Calculations on the initial uptake of (cyclopentadienyl)trimethoxohafnium with no inhibitor on pristine Cu(111) against a methylated amorphous SiO2 model of SiOCH bearing 2.8 Si-CH3 and 1.4 OH groups per nm² (at 10 Pa precursor) with transition-state theory on r²SCAN+rVV10 (no better than guessing on published processes) (remark: this method missed its lab check on sticking probabilities; first steps on ideal surfaces, not a film's selectivity; one patch of a glass that a learned potential made; the slab may have a lower form; this approach missed its lab check on selectivity) yield a log10 of the ratio of the uptake rate on Cu(111) to that on SiOCH at 150 °C of -1.1.